First-principles data

r2SCAN+rVV10 on r2SCAN geometries predicts that one impact of a neutral 25 eV Ar atom on (101) face of α-cristobalite SiO2, hydroxylated with 4.9 single silanols per nm², then loaded with 4.9 HCl per nm² (θi = 0°, b = 1.69 Å from H at +0.7 Å and 1.79 Å from O at 0 Å relative to the top, T_slab = 0 K) (remark: not checked against measurements; a longer run might end differently; one trajectory, not a mean; too near zero to tell its sign) has a ΔE from the pre-impact slab and free projectile to the relaxed slab and everything that left it, at rest of 0.04 eV. rev-vdW-DF2 predicts that the band of the symmetric C-H stretch of CH3 bonded to Al (2 modes per cell) at the reacting site before the step O-H* + O-AlMe2* → (O)2AlMe* + CH4 (earlier: AlMe3 monomer binds at O-H and loses Me as CH4) on OH-terminated amorphous InGaZnO4 (6.9 OH nm⁻²) (1.2 nm² per periodic cell) (remark: one small patch, and a learned potential made the glass) has a ⟨d⟩ of the stretching bonds of 1.106 Å. harmonic transition-state theory on optB88-vdW//rev-vdW-DF2 predicts that the reaction Mo(C6H6)2* + O* → Mo(C6H6)* + cyclo[CH(O)CHCHCHCHCH]* on Mo(110) (remark: the same calculation in rev-vdW-DF2 missed its lab check on barriers; an adsorbate's ring lies on the surface, and has nearly left its metal; the path may rise further; only an estimate, as no saddle converged) has a log10 of the reverse rate constant in s⁻¹ at 300 °C, per site at unit coverages of -9.6. HSE06 hybrid DFT gives a La substitutional on In in hexagonal indium(III) nitride (charge-neutral) a minimum principal value of the onsite force-constant tensor Φii of the lanthanum atom of 12.4 eV/Å², a La self-force constant in the principal direction of intermediate stiffness of 14.5 eV/Å² and a maximum principal value of the onsite force-constant tensor Φii of the lanthanum atom of 14.5 eV/Å². PBE0-D3(BJ)//ωB97X-D3(BJ) gives the vapor-phase ligand metathesis of WBr5 with SiH2Cl2 giving WHBr4 and SiHBrCl2 (remark: not checked against measurements; strong spin-orbit coupling is left out) a Δ‡H at 298 K (doublet PES, referenced to separated reactants) of 39.6 kJ mol⁻¹. r2SCAN+rVV10 gives an unsupported GaN(110) film (NaCl structure, Fm-3m, 10 cation layers) (2×2 in-plane cell, uptake of 5 H2O per face per 50 Å²) (remark: this method missed its lab check; the bare film is only metastable) an adsorption energy per H2O relative to the bare film (negative if favorable) of -2.965 eV. RPBE//rev-vdW-DF2 gives scission of surface-bound CCHCCCHCHCC into surface-bound CCCHCHCC and CHC on Rh(100) (remark: the barrier may be too low, as DFT didn't follow the whole path) an activation energy from the adsorbed reactant of 1.05 eV. rev-vdW-DF2 gives CH3OH adsorbed on the (10-11) facet of Ni2Al3 with Al as the terminating layer (remark: this method missed its lab check) an adsorption energy E_ads (negative = bound) of -0.93 eV and an energy of formation from CH4(g), H2O(g) and H2(g) of 0.24 eV. HSE06 on r2SCAN geometries predicts that a Ga atom (bonded to 4 O; 3.81 Å from the defect) at an O vacancy (charge +2; the missing O was bonded to 3 Ga; nearest metals Ga at 1.7 Å, Ga at 2.3 Å, Ga at 2.3 Å, Ga at 3.4 Å and Ga at 3.6 Å) in amorphous In-Ga-Zn oxide (In:Ga:Zn = 1:4:1) (remark: such values missed their lab check; a learned potential made the glass; the sign means little, as η is near 1) has a ⁷¹Ga quadrupolar coupling constant C_Q of 15.8 MHz. B3LYP-D4/C-PCM with no outer waters gives aqueous [Co(C2H8N2)3]²⁺ (octahedral, quartet, ligand bound by 6 amine N; ligand, in any protonation state: ethylenediamine) a r(N–H) for the most positive H of 1.022 Å, an E_ZPE of 903.1 kJ mol⁻¹ and a CN(Co) of 6. r2SCAN-D4/SMD//B3LYP-D4 predicts that Sn–O bond cleavage in Sn(OH)3-OSn(OH)2CH3 (tin-oxo photoresist cluster model) by HCl in aqueous solution (with 3 extra waters treated explicitly, 1 mol L⁻¹ preassembled etchant, metal first coordinates the incoming group) (remark: this method missed its lab check; the change with temperature is unreliable; the metal has fewer neighbors than in many solids, so may react far more easily than its film; the metal may hold too few waters; ωB97M-V's barriers on metals are below measured ones; forms with a further bridge, which can be much lower, were left out) has a lg(k/s⁻¹) per bond from Eyring theory at 80 °C and c(preassociated etchant) = 1 mol/L of 7.7. r2SCAN meta-GGA gives an added V atom in nickel monosilicide (space group Pnma, #62) (occupying a Ni site after displacing its Ni atom) a net Bader charge of vanadium of 0.92 e, a V site moment, m(V) of 0.86 Bohr magnetons, a defect relaxation volume of 17.9 Å3, a minimum V-Si distance of 2.39 Å and a minimum V-Ni distance of 2.47 Å. HSE06 hybrid DFT gives Mg on Al's site next to Zn on Al's site in wurtzite AlN (space group P63mc) (charge -1, spin 1/2, about Cs symmetry, nucleus: Mg with 4 N at 2.00 to 2.07 Å, part of the defect, 2.05 Å from the atom with the most spin) (remark: the isotropic part lacks core polarization) a ²⁵Mg A-tensor eigenvalue closest to zero of 1.85 MHz, a magnesium-25 hyperfine interaction along the principal axis of second-strongest coupling of 4.65 MHz and a largest-magnitude principal value of the ²⁵Mg hyperfine tensor of 4.76 MHz. HSE06 on r2SCAN+rVV10 geometries predicts that (Sr, Ta)-codoped t-Hf0.5Zr0.5O2 (P42/nmc) with dopants on 3.12% and 6.25% of cation sites, respectively (zero external stress, random alloy modelled by one Zr15Hf14Ta2SrO64 SQS) (remark: the same calculation in r2SCAN+rVV10 missed its lab check; the tetragonal cell is distorted, and is tetragonal only on average) has an energy above the polar orthorhombic phase (Pca2_1) of 33.7 meV per formula unit. HSE06 ΔSCF on r2SCAN geometries gives a Se substitutional on As complexed with a Zn substitutional on Ga in zinc-blende gallium(III) arsenide (space group F-43m, #216) (charge 0, atom: As with 1 Zn at 2.42 Å and 3 Ga at 2.43 to 2.44 Å, 2.4 Å from the defect) (remark: such values missed their lab check; one k-point can split like atoms by about 0.3 eV) an As 3d core-level binding energy shift from the defect-free crystal of -0.28 eV. PBEsol on r2SCAN geometries gives an Co atom dissolved interstitially in amorphous ZnSnO3 (EF at midgap) (remark: not checked against measurements; a learned potential made the glass) a lowest-energy charge state of 3 e. r2SCAN meta-GGA gives N on C's site with added H near the interface of nitrided SiO2 on the polar faces of 4H-SiC (Si-face 4H-SiC(0001)/nitrided SiO2 interface 1, 6.4 Å on the 4H-SiC side) (remark: one site in one model; not checked against measurements) a ΔE_pass (molecular H2 reference, EF at 4H-SiC midgap, negative if exothermic) of 1.65 eV. HSE06 hybrid DFT predicts that oxygen vacancy (V_O) close to the interface between amorphous ZrO2 and amorphous SiO2 (distance to interface 2 = 5.7 Å, in a-ZrO2, Zr coordination number 3) (remark: one site in one model; this method missed its lab check) has a trap energy ET − EV for the +1/0 transition, with respect to the a-ZrO2 valence band of 3.52 eV, a conduction band minimum of amorphous ZrO2 minus the (+1/0) charge transition level of 1.55 eV, a trap energy ET − EV for the +1/0 transition, with respect to the a-SiO2 valence band of 4.08 eV and a conduction band minimum of amorphous SiO2 minus the (+1/0) charge transition level of 3.40 eV. r2SCAN meta-GGA gives an O atom (neighbours Zn at 1.90 Å (which has 4 O), In at 2.15 Å (5 O), Zn at 2.17 Å (4 O), In at 2.20 Å (5 O); 2.13 Å from the defect) at an O vacancy holding one H (charge +1; as H on metal; the missing O was bonded to 2 In and 2 Zn; nearest metals Zn at 1.5 Å, In at 2.2 Å, In at 2.3 Å, Zn at 2.3 Å and Zn at 3.4 Å) in amorphous In-Ga-Zn oxide (In:Ga:Zn = 3:1:1) (remark: such values missed their lab check; a learned potential made the glass) a C_Q (e²qQ/h) of ¹⁷O of -1.55 MHz and an electric-field-gradient (EFG) asymmetry η of 0.26. PBEsol on HSE06 geometries predicts that Cd on Hf's site in monoclinic HfO2 (space group P21/c) (charge -1, spin 1/2, about C1 symmetry, nucleus: Hf with 7 O at 1.98 to 2.31 Å, 4.69 Å from the atom with the most spin) (remark: this charge is never the stable one; the isotropic part lacks core polarization) has an isotropic hyperfine coupling constant of ¹⁷⁷Hf of 10.8 MHz and an axial part (A∥ − A_iso)/2 of the ¹⁷⁷Hf hyperfine tensor of 1.70 MHz. HSE06 on r2SCAN geometries gives an O atom (bonded to 1 In and 2 Ga; 3.66 Å from the defect) at interstitial H (charge +1; as a hydroxyl; nearest metals Ga at 2.5 Å, Ga at 2.5 Å, Ga at 3.3 Å, Zn at 3.4 Å and Ga at 3.5 Å) in amorphous 1:3:2 indium-gallium-zinc oxide (remark: such values missed their lab check; a learned potential made the glass) a C_Q (e²qQ/h) of ¹⁷O of 5.48 MHz. r2SCAN+rVV10 gives the short-circuited HfN(111)/Pca2_1-HfO2(001)/HfN(111) heterostructure with each electrode terminated by its N plane (tFE = 8 cation layers, B1-HfN strained to the FE lattice, abrupt monodomain model, P vs. cubic fluorite) (remark: not checked against measurements; the electrode is strained by up to 5.8%; an electrode reconstructed) a film-center-to-bulk ratio of out-of-plane polarization of 106 %. r2SCAN+rVV10//rev-vdW-DF2 predicts that the reaction Co(iPr-amd)2(g) + 2 SiHCl3(g) → CoSi(s) + 2 CH3CH(CH3)NC(CH3)NC(CH3)CH3(g) + SiCl4(g) + H2(g) + 2 HCl(g) (iPr-amd: N,N'-diisopropylacetamidinate) (remark: this method missed its lab check, putting depositions too far uphill) has a reaction energy (electronic) of 1.87 eV, a ΔG at 200 °C with each gas at 1 bar of -0.64 eV, a ΔG at 300 °C with each gas at 1 bar of -1.08 eV and a ΔG at 400 °C with each gas at 1 bar of -1.53 eV. RPBE predicts that a dangling bond on a Si atom with two Si-Ge bonds and one Si-O bond near the interface of a HfO2/SiO2 gate stack on Si0.75Ge0.25(001) pseudomorphically strained to Si (0.4 Å into the Si0.75Ge0.25 from interface 4, the lower (001) face of Si0.75Ge0.25 against SiO2, total charge 0, reaction: Si-H + H2S → Si-SH + H2) (remark: one path at one site in one model; the products have a lower arrangement; not checked against measurements) has a barrier height for the reverse reaction of 1.08 eV and an energy of reaction (final minus initial state) of 0.35 eV.